Simulation summary

formula, system, theory, remark, "monolayer thickness (top atom of the uncoated surface to top atom of the molecules, excluding H) [Å]"
bare Pt(111), "ordered monolayer of the amine C12H27N (R-NH2 → RNH2*, R = dodecyl), 5 molecules per nm², 1 per cell", rev-vdW-DF2, this kind of calculation missed its lab check, 15.2
clean (-111) surface of monoclinic ZrO2, "ordered monolayer of the alcohol C4H10O (R-OH → RO* + H*, R = butyl, H* on a surface anion), 4.51 molecules per nm², 2 per cell", rev-vdW-DF2, "this kind of calculation missed its lab check; protons moved, so the layer isn't quite the equation's product", 5.6
bare Au(111), "ordered monolayer of the carboxylic acid C11H5F17O2 (R-COOH → RCOO* + ½ H2, R = 1H,1H,2H,2H-perfluorodecyl), 3.43 molecules per nm², 1 per cell", rev-vdW-DF2, this kind of calculation missed its lab check; without the herringbone reconstruction, 14.5
clean AlN(10-10), "ordered monolayer of the carboxylic acid C5H10O2 (R-COOH → RCOO* + H*, R = butyl, H* on a surface anion), 2.59 molecules per nm², 2 per cell", rev-vdW-DF2, this kind of calculation missed its lab check, 4.8